formula, system, functional, remark, result
tetragonal (P42/nmc) ZrO2 with Sr on 3.12% of the cation sites and compensating vacancies on 1.56% of the O sites, "stress-free, one quasi-random Zr31SrO63 cell", HSE, not checked against measurements, calculated band gap Eg (counting any defect levels) 5.6 eV
c-silicon, "Ga–vacancy pair, charge 0, spin 1/2, about Cs symmetry, nucleus: Ga with 3 Si at 2.37 to 2.38 Å, part of the defect, 4.06 Å from the atom with the most spin", HSE, "rough, as it's sensitive to the k-mesh; the isotropic part lacks core polarization", smallest-magnitude principal value of the ⁶⁹Ga hyperfine tensor 0.31 MHz; intermediate-magnitude principal value of the ⁶⁹Ga hyperfine tensor -6.93 MHz; largest-magnitude principal value of the ⁶⁹Ga hyperfine tensor -10.9 MHz
reaction Al(dmap)(CH3)* → Al(CH3)* + dmap* on Al-terminated θ-CuAl2(001), dmap: 1-dimethylamino-2-propoxide, harmonic transition-state theory on optB88-vdW//rev-vdW-DF2, the same calculation in rev-vdW-DF2 missed its lab check on barriers; the surface itself rearranges, "lg(k_fwd/s⁻¹) at 200 °C 3.4; lg(k_fwd/s⁻¹) at 300 °C 5.1; lg(k_fwd/s⁻¹) at 400 °C 6.2; log10 of the reverse rate coefficient in s⁻¹ per surface site at 300 °C, for unit coverages of the reacting species 6.9"
substitutional F at a lattice site 2.2 Å below the stepped Ir(211) surface, -, rev-vdW-DF2, -, height h of F above the top atoms of the bare surface -2.73 Å; F offset from the lattice site 0.52 Å; distance from the fluorine atom to its nearest iridium neighbor 2.34 Å; partial charge on F from Bader analysis -0.64 e; maximal displacement magnitude among host atoms 0.13 Å
amorphous InGaZnO4 surface at a coverage of 6.9 OH per nm², "surface O atom (bonded to Ga, and to Si of the adsorbate; 0.6 Å below the adsorbate-free surface's top heavy atom) beside the adsorbed product of the step O-H* + Si(OEt)4 → O-Si(OEt)3* + EtOH, coverage 0.86 × 10¹⁴ cm⁻²", r2SCAN on r2SCAN+rVV10 geometries, "one small patch, and a learned potential made the glass; the surface is metastable, as it has a lower form; the product may have lower forms", O Bader charge (ground state) -1.49 e; atoms-in-molecules (AIM) charge on O with the core vacancy present and its charge counted -0.85 e
first-order saddle point on the gas-phase ligand-exchange pathway from RhCl3 + Zn(C2H5)2 to Rh(C2H5)Cl2 + Zn(C2H5)Cl, singlet-state reaction, ωB97X-D3(BJ), -, interatomic distance R(Rh-Cl) of the cleaving bond 2.19 Å; Mayer bond order of the breaking Rh–Cl bond 1.06; interatomic distance R(Zn-C) of the cleaving bond 1.97 Å; Mayer bond order of the breaking Zn–C bond 0.93; d(Rh–C) of the forming bond 3.87 Å; Mayer bond order of the forming Rh-C bond 0.00
one Fe adatom on freestanding monolayer h-BN with a ring vacancy of six atoms, -, rev-vdW-DF2 on r2SCAN+rVV10 geometries, the same calculation in r2SCAN+rVV10 missed its lab check, "maximum binding energy over all sites, relative to the free atom (positive = bound) 4.99 eV; most favourable site energy, adatom on the perfect sheet taken as zero -4.70 eV"
amorphous In-Zn oxide (In:Zn = 1:3), "Zn atom (bonded to 4 O at 1.99 to 2.03 Å), defect-free, quenched sample 4", HSE06 on r2SCAN geometries, such values missed their lab check; a learned potential made the glass, C_Q(⁶⁷Zn) -11.2 MHz
cubic yttria, "substitutional Be impurity at the Y site, site 8a, first coordination shell 6 × O, average site–O distance 2.28 Å", DD-RSH-CAM, this charge state isn't settled, "r_min(Be–O), charge state q = +3 1.63 Å; Be off-site displacement, q = +3 0.95 Å; r_min(Be–O), charge state q = +2 1.62 Å; Be off-site displacement, q = +2 0.94 Å; r_min(Be–O), charge state q = 0 1.58 Å; Be off-site displacement, q = 0 1.12 Å"
"beta-Si3N4 (0001) surface, 6.0 NH2/nm² + 6.0 NH/nm²", "reaction N-Si(SiCl3)Cl2* + H → N-Si(SiCl3)Cl* + HCl (ligand's removal by a hydrogen atom; following N-H* + Si2Cl6 → N-Si(SiCl3)Cl2* + HCl; the grafted Si is bonded to one NH of the surface; SiCl3 = trichlorosilyl), in-plane supercell area 1.50 nm²", RPBE//r2SCAN+rVV10, not checked against measurements, "precursor-state adsorption energy before reaction (negative = bound) 0.11 eV; ΔE_rxn from the separated reactants to the separated products -0.38 eV; ΔE_rxn from the separated reactants to the adsorbed products, prior to desorption -0.33 eV; desorption energy E_des (gaseous product) -0.06 eV"
"bare CoSi2(111), ending in a Si-Co-Si trilayer", "Hf atom (bonded to 4 Cl, and to Co and 2 Si of the surface) of intact adsorbed HfCl4, coverage 0.91 per nm²", PBEsol ΔSCF on r2SCAN+rVV10 geometries, "not checked against measurements; at best metastable, as a reacted form is lower; less sure for a transition metal in a compound", "Hf 4f7/2 chemical shift from hafnium bonded to 4 Cl in the free HfCl4 molecule, vacuum-referenced by adding the adsorbate-free surface's work function -2.89 eV"
CaHfO3 in its perovskite form, "monodomain epitaxial (111) film, misfit strain +2%, P21/c symmetry, a ≤ b ≤ c in pseudocubic notation, at 0 K and constant strain", r2SCAN+rVV10 with PBEsol's Born charges and ε∞, not checked against measurements, static relative permittivity εr (lowest principal value) 24.4; intermediate principal value of the static permittivity tensor 25.1; maximum principal static relative permittivity 42.5